{"formula": "BaSr2CaPt", "sg": "P4/mmm", "xc": "GGA-PBEsol", "transverse wave speed c_T in a polycrystalline solid [km/s]": 1.728, "Debye characteristic temperature from elastic data [K]": 166.3}
{"formula": "Si2Ge3C", "sg": "No. 44", "xc": "GGA-PBEsol", "transverse wave speed c_T in a polycrystalline solid [km/s]": 3.942, "Debye characteristic temperature from elastic data [K]": 497.5}
{"formula": "SnHgS2", "sg": "No. 160", "xc": "GGA-PBEsol", "transverse wave speed c_T in a polycrystalline solid [km/s]": 1.431, "Debye characteristic temperature from elastic data [K]": 163.2}
{"formula": "CsRbHgGeSe4", "sg": "No. 23", "xc": "LDA", "transverse wave speed c_T in a polycrystalline solid [km/s]": 1.358, "Debye characteristic temperature from elastic data [K]": 147.4}
{"formula": "Li2Zn2AsP", "sg": "No. 8", "xc": "GGA-PBEsol", "transverse wave speed c_T in a polycrystalline solid [km/s]": 3.077, "Debye characteristic temperature from elastic data [K]": 407.8}
{"formula": "4H-Cu", "sg": "P63/mmc", "xc": "GGA-PBEsol", "transverse wave speed c_T in a polycrystalline solid [km/s]": 2.478, "Debye characteristic temperature from elastic data [K]": 368.9, "experimental value": "Cu (A1 (fcc), Fm-3m): transverse speed of sound 2320 m/s; Cu (phase not stated): Debye temperature 315 K (14 to 773 K, calorimetric, mean value fitted over temperature range)"}
{"formula": "BaAgAuS2", "sg": "No. 67", "xc": "GGA-PBEsol", "transverse wave speed c_T in a polycrystalline solid [km/s]": 1.668, "Debye characteristic temperature from elastic data [K]": 198.7}
{"formula": "CSi5", "sg": "No. 44", "xc": "r²SCAN", "transverse wave speed c_T in a polycrystalline solid [km/s]": 5.851, "Debye characteristic temperature from elastic data [K]": 758.5}